Calculated properties

hexagonal CsHf₄N₅ in P6₃/mmc by r2SCAN+rVV10 => shear modulus 102 GPa, Young's modulus 255 GPa
hexagonal LaNi₂H₆ in P6/mmm by r2SCAN => shear modulus 60 GPa, Young's modulus 150 GPa